Q: What does r2SCAN+rVV10 give for C10H7Sb3 (P-1)?
A: The hole effective mass (harmonic mean over directions) is 0.649 m_0.

Task: estimate the HSE06 result for monoclinic Ga2GeSiY3 (Cm).
Answer: incompressibility 80 GPa